DFT results

Q: What does r2SCAN+rVV10 give for wurtzite-type AlN with indium substituted on 33.3% of the cation sites ((0001) film at +3% biaxial strain, one quasi-random Al32In16N48 cell) (remark: the same calculation in HSE06 missed its lab check)?
A: The calculated band gap E$_g$ (counting any defect levels) is 2.17 eV.

Task: estimate the HSE06 on r2SCAN+rVV10 geometries result for Sr-doped monoclinic Hf$_{0.5}$Zr$_{0.5}$O$_2$ (P21/c) with Sr on 3.12% of cation sites and charge-compensating vacancies on 1.56% of O sites (clamped to the polar phase's (111) plane at +2% biaxial strain, in its own lowest orientation, one quasi-random Zr16Hf15SrO63 cell) (remark: not checked against measurements).
Answer: calculated band gap E$_g$ (counting any defect levels) 5.17 eV

Task: estimate the LAK on r2SCAN geometries result for an O atom (bonded to 2 Ga and 1 Zn; 3.28 Å from the defect) at an O vacancy (charge 0; the missing O was bonded to 1 In and 2 Ga; nearest metals In at 1.6 Å, Ga at 1.7 Å, Ga at 2.9 Å, In at 3.1 Å and Zn at 3.4 Å) in non-crystalline In–Ga–Zn oxide with [In]:[Ga]:[Zn] = 1:2:1 (remark: such values missed their lab check; a learned potential made the glass; includes a lasting rearrangement of the glass; the sign means little, as η is near 1).
Answer: C_Q(¹⁷O) 5.01 MHz

Q: What does transition-state theory on r2SCAN+rVV10 give for the reaction O-H* + MoO2Cl2 → O-MoO2Cl* + HCl at a full inhibitor layer of ethanethiol (bound by EtSH + OH* → C2H5S* + H2O; 4.5 per nm²), less one molecule per cell, on amorphous Al$_2$O$_3$ with 7.2 OH/nm² (1.11 nm² cell, gas at 10 Pa) (remark: not checked against measurements; one patch of a glass that a learned potential made; the slab has a lower form; with estimated vibrations)?
A: The E$_a$(from adsorbed state, 400 °C) in the Arrhenius rate law is 0.60 eV, the log₁₀ of the Arrhenius prefactor for the surface reaction starting from the adsorbed state, in s⁻¹, at 400 °C is 13.2, the log10 of the rate constant from the adsorbed state in s⁻¹ at 400 °C is 8.7, the base-10 logarithm of the reverse rate coefficient in s⁻¹ at 400 °C is 11.2 and the log10 γ (γ = reaction probability per collision) at 400 °C is -0.8.

Task: estimate the DFT-LDA result for tetragonal (P42/nmc) HfO2 with Y on 12.5% of the cation sites and Nb on 12.5% of the cation sites (stress-free, one quasi-random Hf24Y4Nb4O64 cell) (remark: not checked against measurements).
Answer: min(a$_{pc}$, b$_{pc}$, c$_{pc}$) 5.037 Å, intermediate edge length of the pseudocubic cell 5.053 Å and length of the longest pseudocubic cell edge 5.102 Å

Task: estimate the r2SCAN+rVV10//rev-vdW-DF2 result for the elementary step SiF$_2$I* + * → SiFI* + F* on C54-TiSi$_2$(111) with Si termination (remark: not checked against measurements).
Answer: ΔE of reaction with adsorbates at infinite separation 0.46 eV

Task: estimate the ωB97X-D3(BJ) result for a ligand-exchange intermediate for MoO$_2$F$_2$(g) + AlH$_3$(g) → MoH(O)$_2$F(g) + AlH$_2$F(g) (singlet, with both the old and the new bonds).
Answer: Al-F internuclear distance for the bond formed in going from reactants to products 1.78 Å and bond order (Mayer) of the Al–F bond formed on going from reactants to products 0.64

Task: estimate the r2SCAN meta-GGA result for InGaZnO$_4$ in the R3m structure with 25% Sc occupancy of the Zn positions (dopant density 3.1×10²¹ cm⁻³) (crystal with Ga and Zn in separate layers, periodic array of neutral dopants, at the undoped r2SCAN lattice, no spin-orbit coupling) (remark: the same calculation in HSE06 missed its lab check).
Answer: electron optical mass parallel to c for the rigid-band host at equal carrier concentration 1.01 m_0 and in-plane (⊥ c) electron optical mass for the rigid-band host at equal carrier concentration 0.561 m_0